{"formula": "bare Mo(110)", "case": "reaction MoOCl4 → MoOCl3* + Cl* at a full inhibitor layer of butanethiol (bound by BuSH → C4H9S* + ½ H2; 5.9 per nm²), less one molecule per cell,, 1.54 nm² cell", "xc": "optB88-vdW//r2SCAN+rVV10", "remark": "not checked against measurements; the inhibitors move aside, over an unknown barrier", "reaction energy (from the separated reactants to the adsorbed products) [eV]": -4.48}